First-principles data

We ran optB88-vdW//r²SCAN+rVV10 on an inhibitor layer of acetic acid (bound by AcOH + OH* → C2H3O2* + H2O) on amorphous Al2O3 with 7.2 OH per nm² (1.11 nm² cell) (remark: r2SCAN+rVV10 missed its lab check on layers' densities and losses; one patch of a glass that a learned potential made; the full layer is unfavourable at 200 °C and 100 Pa; the slab has a lower form) and found that its coverage at saturation, defined by site exhaustion or by further molecules gaining over 1.1 eV less than the first is 6.3 molecules per nm².